Simulation summary

Compound & Symmetry & Case & Theory & Remark & Direct MPE hole capture cross section at 300 K (initial charge -1) [cm²] \\
\hline
InGaZnO4 & P2/m & N on O's site next to Zn on Ga's site, with its cations ordered, on the O site with 2 Ga + 2 Zn neighbours at a mean 1.99 Å, net spin 2 μB at charge 0 and 1 μB at charge -1, in a metastable form at charge -1 & r²SCAN + one-dimensional multiphonon theory with HSE06 coupling & one charge is never the lowest (negative U); the pair isn't bound at some charges; from an extrapolated curve; other routes probably dominate; near or past the s-wave limit, so it only shows fast capture; such values missed their lab check badly, and real capture can be far faster & 1e-13 \\